rev-vdW-DF2 run on VWGe (#189) (remark: doubtful: it includes the strain energy of another functional's geometry) finished: energy of formation = 0.0 eV per atom
DFT-HSE06 run on Pd2AuAgSn (P3m1), on the lattice of Pd2AuInSn finished: computed band gap = 0.0 eV
DFT-PBEsol run on AgZrTa (#67) finished: density of states within about 0.2 eV of the Fermi level = 0.964 states/eV per atom, shear modulus (Hill average) = 30.03 GPa, Young's modulus (Hill average) = 83.70 GPa, Drude plasma energy (mean over directions) = 4.387 eV, resistivity times mean free path, ρλ (mean over directions) = 11.32 10⁻¹⁶ Ω m², Poisson's ratio (Hill average) = 0.394
DFT-r2SCAN run on CdZn4Al2 (C2/m) finished: volume = 16 Å³ per atom
DFT-PBEsol run on Al₂Ni₃In (#166) finished: density of states within about 0.2 eV of the Fermi level = 0.489 states/eV per atom, shear modulus (Hill average) = 58.05 GPa, Young's modulus (Hill average) = 153.1 GPa, elastic constant C11 = 247.5 GPa, elastic constant C12 = 91.75 GPa, elastic constant C13 = 101.6 GPa
DFT-r2SCAN run on CsAsF₄ (#5) finished: static permittivity = 6
DFT-r2SCAN run on CsRbOsO₂F₄ (#8), (001)-plane biaxial strain: +1.5% (remark: without LO-TO splitting) finished: top optical phonon = 950 cm⁻¹
DFT-r2SCAN run on TaNb3AsBi3 (Pmm2), +2.4% uniaxial strain along [010] finished: lattice constant a = 3.653 Å, lattice constant b = 3.813 Å, lattice constant c = 12.49 Å, density = 11.08 g/cm³, mean distance to the nearest neighbour = 2.787 Å, shortest distance from Ta to its first shell of neighbours = 2.847 Å
AM05+SOC run on RuPtAl₂ (#123) finished: density of states within about 0.2 eV of the Fermi level = 0.171 states/eV per atom, mean Fermi velocity = 7.320 10⁵ m/s
DFT-PBEsol run on GaAl₂P₂As (#119) finished: elastic constant C13 = 59.81 GPa, elastic constant C33 = 123.2 GPa, elastic constant C44 = 58.12 GPa, Poisson's ratio (Hill average) = 0.263, Vickers hardness (empirical estimate) = 6.876 GPa, longitudinal speed of sound in a polycrystal = 6.437 km/s
rSCAN run on Y₄InZn (#123) (remark: doubtful: it includes the strain energy of another functional's geometry) finished: energy of formation = -0.3 eV per atom
DFT-r2SCAN run on Zr₂RuIn (#123), P = 4 GPa (remark: without LO-TO splitting) finished: top optical phonon = 217 cm⁻¹
Hartree-Fock+SOC run on Rb2CuAuC4 (Pmmm), at 0.5 GPa finished: lowest optical phonon at the zone centre (negative if imaginary) = 28.10 cm⁻¹
PET-OMat-S (machine-learned potential) run on Zr6GaGe (P-6m2) finished: energy of formation = -0.3 eV per atom
PET-OMat-S (machine-learned potential) run on YCuPdIn (#216) finished: energy of formation = -0.5 eV per atom
DFT-PBEsol run on Hf₃N₄ (#227) (remark: doubtful) finished: mean electronic relative permittivity = 9.500, long-wavelength refractive index (mean over directions) = 3.082
DFT-r2SCAN run on CoGeSTe (Cm) finished: volume = 20 Å³ per atom
DFT-HSE06 run on Sb₂ZrO₅ (#36) finished: computed band gap = 3.6 eV
N12 run on NiFe₂ZnN (#123) finished: density of states within about 0.2 eV of the Fermi level = 0.825 states/eV per atom, spin polarisation near the Fermi level = -24.17 %, largest spin moment on one atom = 1.629 μB
HSE12 run on Cu₂ZrBi₂ (#164) finished: volume = 24 Å³ per atom
DFT-r2SCAN run on Ba₂HfOS₃ (#71) finished: computed smallest direct gap = 2.031 eV
DFT-HSE06 run on In₂Al₅P₃As₄ (#160) finished: computed smallest direct gap = 1.819 eV, hole mass (harmonic mean over directions) = 0.285 m_e
DFT-r2SCAN run on K₂CdGeS₄ (#5), using the K₂CdSnS₄ cell parameters finished: static permittivity = 10
DFT-HSE06 run on NiPbF₆ (#148) finished: net moment = 0.2 μB per atom